DFT results

LaHg2 [P6/mmm]
functional: r2SCAN
magnetization M: 0.07 μB/atom